DFT results

| compound | symmetry | system | method | result |
|---|---|---|---|---|
| Pd5Ge | C2/m, monoclinic | on the lattice of Cu5Ge | BLYP | density of states within about 0.2 eV of the Fermi level 0.717 states/eV per atom |
| lanthanum monosilicide (LaSi) | Pnma, orthorhombic | on the lattice of ZrSi | OFR2 | density of states within about 0.2 eV of the Fermi level 0.699 states/eV per atom |
| ScZn2Si | P4/mmm | - | DFT-LDA | density of states within about 0.2 eV of the Fermi level 0.257 states/eV per atom; mean Fermi velocity 8.465 10⁵ m/s |
| Nb2TaIr | P42/mmc, tetragonal | - | WC | density of states within about 0.2 eV of the Fermi level 0.620 states/eV per atom |
| CaAg2Ge2 | I4/mmm, tetragonal | -1% uniaxial strain along [110] | OFR2 | density of states within about 0.2 eV of the Fermi level 0.293 states/eV per atom; energy relative to the unstrained cell 0.435 meV/atom; uniaxial stress, positive in tension -0.729 GPa |
| Ag2BC2 | I4/mmm, tetragonal | on the lattice of Mg2BC2 | HSE12 | density of states within about 0.2 eV of the Fermi level 0.291 states/eV per atom |
| IrNiCuAl3 | P4mm, tetragonal | - | WC | density of states within about 0.2 eV of the Fermi level 0.235 states/eV per atom |
| Mg5In | P-62m, hexagonal | - | DFT-LDA | density of states within about 0.2 eV of the Fermi level 0.442 states/eV per atom |
| Zr6C2B | P-31m | - | rMS-RPBEl | density of states within about 0.2 eV of the Fermi level 0.679 states/eV per atom |
| BaSrCa2Zn | P4/mmm | - | HSE12 | density of states within about 0.2 eV of the Fermi level 1.012 states/eV per atom |
| Ba2SrInO | P4/mmm, tetragonal | - | HSE06 hybrid DFT | density of states within about 0.2 eV of the Fermi level 0.554 states/eV per atom |
| Ti2PtNiAl2 | P-6m2, hexagonal | - | DFT-LDA | density of states within about 0.2 eV of the Fermi level 0.715 states/eV per atom |
| inverse Heusler Mn2RuSn | F-43m | - | optB86b-vdW+SOC | density of states within about 0.2 eV of the Fermi level 1.161 states/eV per atom; largest spin moment on one atom 3.347 μB; largest orbital moment on one atom, in size 0.043 μB |
| ZrRu4Si3 | P4/mmm, tetragonal | on the lattice of ZrRu4Al3 | r2SCAN+rVV10 | density of states within about 0.2 eV of the Fermi level 0.179 states/eV per atom |
| TiTa3Si2 | Fmm2 | +0.5% biaxial strain in the (001) plane | MS-PBEl | density of states within about 0.2 eV of the Fermi level 0.596 states/eV per atom |
| HfAgSn2 | P4/mmm, tetragonal | - | rMS-RPBEl | density of states within about 0.2 eV of the Fermi level 0.432 states/eV per atom; mean Fermi velocity 5.868 10⁵ m/s |
| stannite copper manganese tin selenide | I-42m, tetragonal | +1% biaxial strain in the (001) plane | r2SCAN+rVV10 | density of states within about 0.2 eV of the Fermi level 0.044 states/eV per atom; spin polarisation near the Fermi level 58.11 %; largest spin moment on one atom 4.409 μB |
| Ta4Cr | R-3m, rhombohedral | - | WC | density of states within about 0.2 eV of the Fermi level 1.162 states/eV per atom |
| Ag2ZnGa | I-4m2, tetragonal | - | SOGGA11 | density of states within about 0.2 eV of the Fermi level 0.333 states/eV per atom; mean Fermi velocity 8.779 10⁵ m/s |
| Ti2MoAu | P4/mmm, tetragonal | - | r2SCAN meta-GGA | density of states within about 0.2 eV of the Fermi level 0.799 states/eV per atom; mean Fermi velocity 3.385 10⁵ m/s; Drude plasma energy (mean over directions) 4.395 eV; Drude plasma energy (in the basal plane) 4.543 eV; Drude plasma energy (along c) 4.085 eV; resistivity times mean free path, ρλ (mean over directions) 10.52 10⁻¹⁶ Ω m² |
| NaPt3B | P6/mmm, hexagonal | - | r2SCAN+SOC | density of states within about 0.2 eV of the Fermi level 0.291 states/eV per atom |
| Ir2B | Pnnm, orthorhombic | - | DFT (PBEsol) | density of states within about 0.2 eV of the Fermi level 0.550 states/eV per atom |
| InB2As2Sb | Imm2, orthorhombic | - | HSE06 hybrid DFT | density of states within about 0.2 eV of the Fermi level 0.181 states/eV per atom |
| Si5CGe4 | R3m | -1% uniaxial strain along [0001] | r2SCAN meta-GGA | density of states within about 0.2 eV of the Fermi level 0.050 states/eV per atom; energy relative to the unstrained cell 1.273 meV/atom; uniaxial stress, positive in tension -2.132 GPa |
| Ca2NiPt3 | R-3m, rhombohedral | - | r2SCAN meta-GGA | density of states within about 0.2 eV of the Fermi level 0.729 states/eV per atom |
| GaAl2N2P | P3m1 | -1.5% uniaxial strain along [11-20] | DFT (PBEsol) | density of states within about 0.2 eV of the Fermi level 0.110 states/eV per atom; resistivity times mean free path, ρλ (mean over directions) 44.15 10⁻¹⁶ Ω m²; energy relative to the unstrained cell 1.684 meV/atom; uniaxial stress, positive in tension -2.670 GPa |
| Sb2Se | P4/nmm, tetragonal | - | HSE06+D3(BJ) | density of states within about 0.2 eV of the Fermi level 0.324 states/eV per atom |
| TiSnTe4 | P3m1, trigonal | +1.5% biaxial strain in the (0001) plane, other dimensions held | DFT-LDA | density of states within about 0.2 eV of the Fermi level 0.587 states/eV per atom; energy relative to the unstrained cell 3.171 meV/atom; mean in-plane stress, positive in tension 1.446 GPa |
| Ti2Ru3Al | P4/mmm, tetragonal | - | BLYP | density of states within about 0.2 eV of the Fermi level 0.392 states/eV per atom |
| TaRhNi4 | F-43m, cubic | +1.5% biaxial strain in the (001) plane, other dimensions held | BLYP | density of states within about 0.2 eV of the Fermi level 1.275 states/eV per atom; energy relative to the unstrained cell 7.860 meV/atom; mean in-plane stress, positive in tension 6.326 GPa |
| Zr2N | P-3m1 | - | r2SCAN meta-GGA | density of states within about 0.2 eV of the Fermi level 0.901 states/eV per atom; mean Fermi velocity 2.687 10⁵ m/s; Drude plasma energy (mean over directions) 3.911 eV; Drude plasma energy (in the basal plane) 3.856 eV; Drude plasma energy (along c) 4.020 eV; resistivity times mean free path, ρλ (mean over directions) 10.85 10⁻¹⁶ Ω m² |
| Ti3Ir2ZnGa2Al | Amm2, orthorhombic | - | SOGGA11 | density of states within about 0.2 eV of the Fermi level 0.802 states/eV per atom |